DFT results

At the r²SCAN level, Nb2Ba4O9 (space group P-3m1) (remark: doubtful) shows a harmonic average of the effective mass of holes over crystal directions of 2.255 m_e.
According to GGA-PBE, LiYHf2O6 (space group P4/mmm) (remark: doubtful) has a harmonic average of the effective mass of holes over crystal directions of 1.387 m_e.